DFT results

r2SCAN+rVV10//rev-vdW-DF2 predicts that the reaction cyclo[C(CCH)CCHCHCHCH]* → cyclo[C(C)CCHCHCHCH]* + CH* on Ru(10-15) (remark: the same calculation in rev-vdW-DF2 missed its lab check) has a barrier height from the adsorbed reactant to the transition state of 0.96 eV.
optB88-vdW//rev-vdW-DF2 predicts that the reaction Mo(PhMe)* → Mo* + PhMe* on Mo(110) (remark: the same calculation in rev-vdW-DF2 missed its lab check) has a barrier height from the adsorbed reactant to the transition state of 0.32 eV.
RPBE//rev-vdW-DF2 gives the reaction RhCp(CO)* → Rh(Cp)* + CO* on Rh(211) a barrier height from the adsorbed reactant to the transition state of 0.34 eV.